First-principles data

Task: estimate the HSE06 result for the Lu$_\text{Hf}$–S$_\text{O}$ pair in baddeleyite-type HfO$_2$ (charge 0, spin 1/2, on the O site with 3 Hf at a mean 2.08 Å, about C1 symmetry, nucleus: O with 3 Hf at 2.08 to 2.15 Å, 2.57 Å from the atom with the most spin) (remark: this charge is never the stable one).
Answer: site-projected net spin of p character (PAW sphere) 0.023 electrons